- ordered Bi₂Te₂.₅S₀.₅, two-dimensional (2D) nanosheet: HSE (remark: doubtful: it includes the strain energy of another functional's geometry) E_mix (reference: Bi₂Te₃ and Bi₂S₃ sheets of the same type) 18.80 meV per atom
- ordered Bi₂Te₁.₅S₁.₅, two-dimensional (2D) nanosheet: GGA-PBEsol E_mix (reference: Bi₂Te₃ and Bi₂S₃ sheets of the same type) 43.01 meV per atom